Q: What does PBEsol ΔSCF on r2SCAN+rVV10 geometries give for a C atom (in C2H6ClSi; bonded to 3 H and Si; one of 2 alike) of reacted SiMe2Cl2 (split into C2H6ClSi (on O) and Cl (on Hf)) on a-HfO2 functionalized with OH at 6.7 groups/nm² (adsorbate coverage of 0.84 per nm²) (remark: not checked against measurements; one small patch, and a learned potential made the glass; other products may be lower)?
A: The core-level C 1s binding-energy shift (relative to C bonded to 3 H and Si in gaseous SiMe2Cl2) is -1.75 eV.

Task: estimate the r2SCAN ΔSCF on r2SCAN+rVV10 geometries result for a C atom (bonded to H, 2 C and Co; one of 5 alike) of intact adsorbed CoCp(CO)2 on a-Al2O3 functionalized with OH at 7.2 groups/nm² (adsorbate coverage of 0.90 per nm²) (remark: not checked against measurements; one small patch, and a learned potential made the glass; the surface is metastable, as it has a lower form).
Answer: core-level C 1s binding-energy shift (relative to C bonded to H, 2 C and Co in gaseous CoCp(CO)2) -0.11 eV and initial-state part of the C 1s shift (relative to C bonded to H, 2 C and Co in gaseous CoCp(CO)2) 0.62 eV

Q: What does r2SCAN ΔSCF on r2SCAN+rVV10 geometries give for a C atom (in C4H13N2Si; bonded to 3 H and N; one of 4 alike) of the adsorbed product of the step O-H* + SiH(NMe2)3 → O-SiH(NMe2)2* + HNMe2 on α-cristobalite SiO2(101) with 4.9 single silanols per nm² (coverage 0.61 per nm²) (remark: not checked against measurements; the product may have lower forms)?
A: The C 1s core-level shift relative to C bonded to 3 H and N in gas-phase SiH(NMe2)3 is 0.08 eV.